Simulation summary

* Cu3Au-type SnNi$_3$: GGA-PBE mean magnitude of the group velocity on the Fermi surface 1.625 10⁵ m/s